Computed values

An In atom (bonded to 6 O at 2.09 to 2.30 Å) in amorphous 2:3:1 indium-gallium-zinc oxide (non-defective cell, melt-quench realization 8) was studied in LAK on r2SCAN geometries (remark: such values missed their lab check, which had only other elements; a learned potential made the glass), where its quadrupole coupling C_Q of ¹¹⁵In equals -274 MHz.